First-principles data

crystal; symmetry; system; theory; remark; N↑ − N↓ summed over all B atoms [electrons]; N↑ − N↓ summed over all C atoms [electrons]; N↑ − N↓ summed over all N atoms [electrons]
h-boron nitride; P6_3/mmc, No. 194; C substitutional on N next to a missing B atom (CN–VB), charge -1, S = 1/2, close to C1 site symmetry, experimental lattice parameters; r²SCAN on HSE06 geometries; a lower, rearranged state exists; 0.18; 0.61; 0.21